Computed values

Within r2SCAN, MnMo<sub>3</sub>N<sub>2</sub> (space group Imm2, no. 44) is found to have a G of 121 GPa and a tensile modulus of 314 GPa.

CaSnNbN3 (space group Cc) was studied in r2SCAN, where its E<sub>f</sub> equals -0.76 eV/atom.

Within r2SCAN+rVV10, Mg<sub>2</sub>Cr<sub>2</sub>S<sub>5</sub> (space group Pmm2, no. 25) is found to have a D<sub>calc</sub> of 3.16 g/cm³, a ΔE vs. competing phases of 24 meV/atom and a cohesive energy per atom of 4.27 eV/atom.

Within r2SCAN+rVV10, XeBr<sub>2</sub> (space group P4/m, no. 83) is found to have a net magnetic moment μ of 0.00 μ_B/atom.

Nb<sub>12</sub>Mn<sub>3</sub>Ru (space group Pm-3m, no. 221) was studied in r2SCAN, where its G equals 67 GPa and its tensile modulus equals 175 GPa.

Within r2SCAN, Ni<sub>2</sub>Fe<sub>3</sub>AlO<sub>8</sub> (space group Imma, no. 74) is found to have a net magnetic moment μ of 0.00 μ_B/atom. When NiFe1.5Al0.5O4 (alloy, Fd-3m) is measured, the saturation moment per atom is 0.071 μB (slowly cooled from 1400 C).

Within r2SCAN, TaO2F (space group P3121) is found to have a calculated E<sub>gap</sub> of 3.67 eV. Experimentally, TaO2F (Pm-3m) has an optical gap of 4.1 eV (powder, diffuse reflectance).

BaPoO<sub>3</sub> (space group Imma, no. 74) was studied in r2SCAN, where its D<sub>calc</sub> equals 7.72 g/cm³, its ΔE vs. competing phases equals -29 meV/atom and its cohesive energy per atom equals 4.50 eV/atom.

Ca21Bi8Br18 (space group Fm-3m) was studied in r2SCAN, where its D<sub>calc</sub> equals 3.97 g/cm³, its ΔE vs. competing phases equals 17 meV/atom and its cohesive energy per atom equals 3.61 eV/atom.

La2SbO5 (space group Pnma) was studied in r2SCAN+rVV10, where its E<sub>f</sub> equals -3.03 eV/atom.

Ba<sub>2</sub>AlIO<sub>6</sub> (space group Fm-3m, no. 225) was studied in r2SCAN, where its E<sub>f</sub> equals -2.16 eV/atom.

LiFeV<sub>2</sub>O<sub>7</sub> (space group Cc, no. 9) was studied in r2SCAN+U, where its net magnetic moment μ equals 0.00 μ_B/atom.

In2Te5(I) (space group Cc) was studied in r2SCAN+rVV10, where its E<sub>f</sub> equals -0.31 eV/atom. In the lab, In2Te5 (phase not stated) shows a formation enthalpy of -175.3 kJ/mol (298.15 K).

Within PBEsol, Mg<sub>2</sub>V<sub>3</sub>Mo<sub>6</sub>N<sub>12</sub> (space group P-31m, no. 162) is found to have a D<sub>calc</sub> of 7.02 g/cm³, a ΔE vs. competing phases of 135 meV/atom and a density of states at the Fermi level of 0.39 per eV per atom.

LuIrO<sub>4</sub> (space group Pnnm, no. 58) was studied in r2SCAN, where its largest local moment equals 0.78 μ_B, its net magnetization equals 0.00 T and its E(lowest non-FM order) − E(FM) equals -19 meV per magnetic atom.

ScMnCoSi<sub>2</sub> (space group P4/nmm, no. 129) was studied in r2SCAN (remark: the magnetic order is undecided), where its net magnetic moment μ equals 0.43 μ_B/atom.

a Li<sub>6</sub>LaAs<sub>3</sub>(0001) slab (space group P31m, no. 157) was studied in r2SCAN (remark: may be polar), where its surface energy per unit area equals 0.60 J m⁻².

CsAu (space group F-43m, no. 216) was studied in r2SCAN, where its calculated E<sub>gap</sub> equals 3.20 eV. Experiment gives CsAu (Pm-3m) an optical gap of 2.5 eV (strong excitonic absorption threshold, weaker absorption at lower energies, optical absorption).

GaHfF<sub>7</sub> (space group Pmna, no. 53) was studied in r2SCAN+rVV10, where its D<sub>calc</sub> equals 6.08 g/cm³, its ΔE vs. competing phases equals 37 meV/atom and its cohesive energy per atom equals 5.33 eV/atom.

Within r2SCAN, Ba<sub>8</sub>Mn<sub>8</sub>O<sub>21</sub> (space group C2, no. 5) is found to have a compression modulus of 117 GPa.

Within r2SCAN, Sr<sub>3</sub>YMoO<sub>6</sub> (space group R-3c, no. 167) is found to have a D<sub>calc</sub> of 5.57 g/cm³ and a cohesive energy per atom of 5.87 eV/atom.

In<sub>3</sub>AsS<sub>6</sub> (space group C2/m, no. 12) was studied in r2SCAN+rVV10, where its E<sub>f</sub> equals -0.60 eV/atom.

Within r2SCAN, BaRh<sub>4</sub>Si<sub>4</sub> (space group I4/m, no. 87) is found to have a compression modulus of 136 GPa.

Within r2SCAN+U, Fe<sub>21</sub>Ga<sub>7</sub>O<sub>40</sub> (space group P-1, no. 2) is found to have a G of 68 GPa and a tensile modulus of 179 GPa.